DFT results

| formula | symmetry | case | measured | functional | result |
|---|---|---|---|---|---|
| beta-InSe | - | at 0.5 GPa | - | rev-vdW-DF2 | volume 29.5 Å³/atom |
| SrGeSb2O8 | C2/m | - | - | HSE06+BSE | binding energy of the lowest direct exciton 0.752 eV; energy of the lowest bright exciton 2.967 eV; refractive index at 589 nm with excitons 2.019 |
| Ta2O5 | P-1 | on the lattice of V2O5 | unstrained Ta2O5 (phase not stated): band gap = 4.1 eV (approximate value) | HSE06+D3 | theoretical band gap 4.77 eV |
| CsKPb2As2 | P3m1 | - | - | PET-OMat-S+D3(BJ) (machine-learned potential) | bulk modulus 23 GPa |